{"formula": "amorphous GaZnO_x (Ga/Zn = 1/5)", "case": "Ga atom (with a share of the trapped electrons; neighbours O at 1.84, 1.86 and 1.91 Å; nearest metal Ga at 2.59 Å; 1.44 Å from the defect) at an O vacancy (charge 0; the missing O was bonded to 2 Ga and 1 Zn; nearest metals Ga at 1.4 Å, Ga at 1.6 Å, Zn at 1.7 Å, Zn at 3.3 Å and Zn at 3.4 Å)", "xc": "LAK ΔSCF on r²SCAN geometries", "remark": "not checked against measurements; a learned potential made the glass", "Ga 2p core-level shift (CLS) from the mean Ga binding energy in the pristine film [eV]": 0.07}
{"formula": "gaseous Ga(NCO)", "case": "name: (isocyanato)gallium", "xc": "ωB97X-D3(BJ)", "zero point energy (ZPE) [eV]": 0.340, "highest harmonic frequency ω_max [cm-1]": 2334}
{"formula": "breaking of the Si-O bond in a cluster model of SiO2, SiF3-OSi(OH)3, on reaction with H2PO4⁻ in the aqueous phase", "case": "3 extra explicit H2O, [etchant] = 1 M, associative pathway", "xc": "ωB97M-V/SMD//B3LYP-D4", "remark": "this method missed its lab check", "gas-phase electronic contribution to the activation free energy at 25 °C [kJ/mol]": -24.4, "continuum solvation correction ΔΔG_solv to the free-energy barrier at 25 °C [kJ/mol]": 56.8, "zero-point vibrational energy (ZPVE) contribution to the Gibbs energy of activation at 25 °C [kJ/mol]": -0.4, "thermal enthalpy contribution to the Gibbs free energy of activation at 25 °C [kJ/mol]": -2.2, "entropy term (-TΔS) of the free energy barrier at 25 °C [kJ/mol]": 5.4}
{"formula": "bare Co(0001) substrate", "case": "ordered monolayer of the sulfonic acid C8H18O3S (R-SO3H → RSO3* + ½ H2, R = octyl), packing density 3.17 molecules/nm², 1 per supercell", "xc": "rev-vdW-DF2", "remark": "this kind of calculation missed its lab check", "ML thickness (top atom of uncoated substrate to top atom of film, leaving out H) [Å]": 8.9}
{"formula": "gaseous [VPh4]2", "xc": "PBE0-D3(BJ)", "remark": "a ground state's spin is unsure", "dipole moment μ [D]": 0.01, "E_HOMO [eV]": -6.01, "calculated HOMO–LUMO gap [eV]": 3.39, "zero-point vibrational energy [kJ/mol]": 1898.8, "S°_298 [J/(mol K)]": 1104, "ω of the strongest IR band (harmonic) [cm-1]": 714}
{"formula": "amorphous In-Ga-Zn oxide (In:Ga:Zn = 2:1:1)", "case": "Ga atom (bonded to 5 O; 3.81 Å from the defect) at an O vacancy holding one H (charge -1; as H on metal; the missing O was bonded to 1 In, 1 Ga and 1 Zn; nearest metals In at 2.2 Å, In at 2.6 Å, Ga at 3.3 Å, Zn at 3.6 Å and Ga at 3.8 Å)", "xc": "HSE06 on r²SCAN geometries", "remark": "such values missed their lab check; a learned potential made the glass; it may ionize in a larger cell; metals trap two of the electrons, and in HSE06 such forms are almost never as stable as charge +1; includes a lasting rearrangement of the glass", "C_Q(⁷¹Ga) [MHz]": 12.6}
{"formula": "amorphous GaZnO_x (Ga/Zn = 1/1)", "case": "Zn atom (neighbours O at 1.86, 1.96 and 2.02 Å; nearest metal Zn at 2.99 Å; 2.1 Å from the defect) at an O vacancy (charge +1; the missing O was bonded to 1 Ga and 3 Zn; nearest metals Zn at 1.9 Å, Zn at 1.9 Å, Ga at 2.0 Å, Zn at 2.1 Å and Zn at 3.7 Å)", "xc": "LAK on r²SCAN geometries", "remark": "not checked against measurements; a learned potential made the glass; the isotropic part lacks core polarization; this form is never the stable one in HSE06", "⁶⁷Zn isotropic hf coupling [MHz]": 30.5, "⁶⁷Zn hyperfine coupling Axx (smallest-magnitude principal value) [MHz]": 24.9, "principal ⁶⁷Zn hyperfine coupling constant of intermediate magnitude [MHz]": 27.0, "principal ⁶⁷Zn hyperfine coupling constant of largest magnitude [MHz]": 39.5}
{"formula": "freestanding (101)-oriented Hf0.5Zr0.5O2 thin film 10 cation layers thick, cut from the ferroelectric orthorhombic Pca2_1 phase", "case": "bare faces, alternately stacked Hf and Zr planes, polar direction parallel to c", "xc": "PBEsol on r²SCAN+rVV10 geometries", "remark": "not checked against measurements; includes the effect of the field from its faces' net charge", "surface excess energy per unit area relative to the parent crystal, averaged over both sides [J m⁻²]": 1.889, "energy with respect to the bulk monoclinic (P21/c) phase [meV per cation]": 489.1}
{"formula": "Ni", "sg": "Fm-3m", "case": "Cu on Ni's site next to a vacancy of Ni, in the lowest form on its migration path", "xc": "PBEsol", "remark": "a rival form or path lies close; the same calculation in RPBE missed its lab check", "P_min, lowest principal value of the elastic dipole tensor Pij (P > 0 for expansion) [eV]": -4.4, "P2, elastic dipole tensor eigenvalue with P1 ≤ P2 ≤ P3 (positive for expansion) [eV]": -4.0, "largest principal value of the elastic dipole tensor (positive for lattice expansion) [eV]": -3.9}
{"formula": "a-SiO2 slab with 4.1 surface OH per nm²", "case": "reaction O-H* + butanal → O-(butanal·H)*, 1.45 nm² surface unit cell, gas-phase pressure of 10 Pa", "xc": "transition-state theory on HSE06-D3(BJ)//r²SCAN+rVV10", "remark": "r2SCAN+rVV10 missed its lab check on sticking probabilities; one patch of a glass that a learned potential made; the product can fall back, so it assumes a further step that takes 1 s; the slab has a lower form", "common logarithm of the net per-site reaction rate in s⁻¹ at 150 °C, competition from other reactions ignored": -6.7, "common logarithm of the net per-site reaction rate in s⁻¹ at 250 °C, competition from other reactions ignored": -8.0, "common logarithm of the net per-site reaction rate in s⁻¹ at 350 °C, competition from other reactions ignored": -9.1, "common logarithm of the net per-site reaction rate in s⁻¹ at 450 °C, competition from other reactions ignored": -9.8}
{"formula": "aqueous cleavage of the As-O bond of As(OH)2-OAs(OH)2 (a cluster model of the native oxide of a III-V compound of As) by water", "case": "in neat water with 3 additional explicit waters, associative route", "xc": "r²SCAN-D4/SMD//B3LYP-D4", "remark": "this method missed its lab check; the change with temperature is unreliable", "log10 of the Eyring rate constant per bond (s⁻¹) in pure water at 80 °C": 1.2, "log10 of the Eyring rate constant per bond (s⁻¹) in pure water at 160 °C": 2.0}
{"formula": "adsorbate-free W(110)", "case": "surface W atom (bonded to 10 W, and to Si and I of the adsorbate; 0.1 Å above the adsorbate-free surface's top heavy atom; one of 2 alike) beside reacted SiH2I2 (split into SiH2 (on W) and 2 × I (on W)), coverage 0.88 × 10¹⁴ cm⁻²", "xc": "r²SCAN on r²SCAN+rVV10 geometries", "remark": "other products may be lower", "ground-state Bader charge of W [e]": 0.07, "Bader charge of W with the core hole (hole charge included) [e]": -0.56, "CLS_max − CLS_min for W 4f7/2 over like atoms (initial state) [eV]": 0.15}
{"formula": "single Sr atom on freestanding pristine hexagonal bilayer SiO2", "case": "adsorption geometry, 84-atom sheet under periodic boundary conditions", "xc": "r²SCAN+rVV10", "highest occupied level relative to vacuum on the atom side [eV]": -2.89, "LUMO energy relative to the vacuum level on the atom's side [eV]": -2.35}
{"formula": "the gas-phase reaction WCl3(NH2)3 → WCl2(NH2)3 + Cl", "xc": "a collision-limit estimate on ωB97M(2)//PBE0-D3(BJ)", "remark": "not checked against measurements", "upper-bound log10 k(p→∞) at 200 °C, with k in s⁻¹": -8.6, "upper-bound log10 k(p→∞) at 300 °C, with k in s⁻¹": -4.1, "upper-bound log10 k(p→∞) at 400 °C, with k in s⁻¹": -0.9}
{"formula": "titanium", "sg": "P6_3/mmc", "case": "tensile loading in the [0001] direction, uniaxial stress state", "xc": "RPBE", "remark": "in r2SCAN the structure is unstable, or nearly so, even before it's strained; sensitive to the electronic smearing", "true tensile stress at 1% strain [GPa]": 1.42, "true tensile stress at 2.5% strain [GPa]": 3.45, "true tensile stress at 5% strain [GPa]": 6.64, "true tensile stress at 7.5% strain [GPa]": 9.65, "true tensile stress at 10% strain [GPa]": 12.0, "true tensile stress at 12.5% strain [GPa]": 13.5}
{"formula": "Al_Ni substitutional defect 4.4 Å beneath the Ni-terminated (100) surface of δ-Ni2Si", "case": "c > a > b cell setting", "xc": "r²SCAN+rVV10 on rescaled rev-vdW-DF2 geometries", "remark": "the same calculation in rev-vdW-DF2 missed its lab check on pure metals; the clean slab may be magnetic", "reaction energy for substituting Al for Ni, consuming solid Al and forming ferromagnetic solid Ni [eV]": 0.64}
{"formula": "cubic BAs", "sg": "F-43m", "case": "Ti on B's site, neutral, 1 unpaired electron, Ti relaxed off the site, like an interstitial beside a vacancy, 1e20 defects/cm³", "xc": "HSE06 (partly with r²SCAN force constants) + T-matrix and Boltzmann transport", "remark": "the same calculation in r2SCAN missed its lab check; leaves out scattering by the defect's spin or reorientation; rough, as its electronic state depends on the k-points", "mean phonon relaxation rate due to defect scattering at 1.5 THz [ns⁻¹]": 2.6, "mean phonon relaxation rate due to defect scattering at 2 THz [ns⁻¹]": 16, "mean phonon relaxation rate due to defect scattering at 3 THz [ns⁻¹]": 190, "mean phonon relaxation rate due to defect scattering at 4 THz [ns⁻¹]": 140, "mean phonon relaxation rate due to defect scattering at 6 THz [ns⁻¹]": 150, "mean phonon relaxation rate due to defect scattering at 8 THz [ns⁻¹]": 120}
{"formula": "gaseous Rh(SiH3)⁻", "case": "anion of: (silyl)rhodium", "xc": "ωB97M-V//ωB97X-D3(BJ)", "ground-state multiplicity": 2}
{"formula": "Cr + OH⁻ dissociation channel of gaseous Cr(OH)⁻", "xc": "ωB97M-V//ωB97X-D3(BJ)", "remark": "not checked against measurements", "energy of dissociation at 0 K [eV]": 2.70}
{"formula": "W_3/ML-WS2 (ML = monolayer)", "xc": "r²SCAN+rVV10", "remark": "this method missed its lab check; reactions weren't searched for, so a lower one may exist", "energy difference E(surface bonds broken) − E(lowest intact form) [eV]": -1.49}
{"formula": "gas-phase dissociative electron capture by [CuCl(py)] producing [CuCl]⁻ and neutral pyridine", "case": "py: pyridine", "xc": "PBE0-D3(BJ)//ωB97X-D3(BJ)", "remark": "not checked against measurements", "Eth (thermochemical, 0 K) [eV]": 0.54}
{"formula": "loss of one H atom from adsorbed CH3CH(CH3)NC(CH3)NC(CH2)CH2 to the Cu(111) surface, leaving CH3CH(CH2)NC(CH3)NC(CH2)CH2* and H*", "xc": "rev-vdW-DF2", "breaking C-H bond distance at the TS [Å]": 1.82, "ν‡ (magnitude of the imaginary frequency, fixed slab) [cm-1]": 754, "q_Bader(ads) at the TS [e]": -0.88, "zero-point energy contribution to the forward activation barrier [eV]": -0.19}
{"formula": "Ir(111) surface with a 1/4 ML (2×2) oxygen overlayer in fcc hollow sites", "case": "Pt atom (bonded to 8 C) of intact adsorbed Pt(MeCp)Me3, coverage 0.98 × 10¹⁴ cm⁻²", "xc": "RPBE ΔSCF on r²SCAN+rVV10 geometries", "remark": "its lab check passed, but had no case like this; its calibration, in a metal, may not carry over; less sure for a transition metal in a compound", "platinum 4f7/2 electron binding energy below the Fermi level after calibration against a single experimental peak [eV]": 73.21}
{"formula": "elementary step Al(CH3)3* + CuCl* → Al(CH3)3Cl* + Cu* on Al-terminated θ-CuAl2(001)", "xc": "optB88-vdW//rev-vdW-DF2", "remark": "the same calculation in rev-vdW-DF2 missed its lab check", "activation barrier from reactants adsorbed at infinite separation [eV]": 0.40}